Simulation summary

Crystal  Space group  System  Theory  Remark  Result
Z phase (CrNNb)  -  Co(Cr), 1 in 8  vdW-DF2  doubtful: it includes the strain energy of another functional's geometry  energy of substitution 0.45 eV
InGa2Al2Sb5  Cm  Mg substituting for Ga (site 1 of 2), 1 in 6  HSE06  doubtful: it includes the strain energy of another functional's geometry  energy of substitution 0.51 eV
Al2MoW  P4mm, tetragonal  -  r²SCAN  -  electronic DOS in a window of about ±0.2 eV centered on the Fermi energy 0.421 states/eV per atom; mean Fermi velocity ⟨vF⟩ 5.019 10⁵ m/s
BaCaZnIn  F-43m  neutral Ba-on-Ca antisite, 32-atom cell, from the pure elements  r²SCAN  -  energy of formation 0.19 eV